Calculated properties

With vdW-DF2, we obtain for MoO2Cl2 adsorbed on bare TiC(100) (coverage 0.82 per nm², intact) a shortest bond length between an Mo atom of the adsorbate and an C atom of the surface of 1.90 angstrom.